r2SCAN with semicore states run on InGaZnO4 (amorphous, low density, 5.24 g/cm³), Zn atom (bonded to 5 O at 1.96 to 2.22 Å), no defects, quench #3 (remark: such values missed their lab check; a learned potential made the glass) finished: quadrupole coupling C_Q of ⁶⁷Zn = 25.3 MHz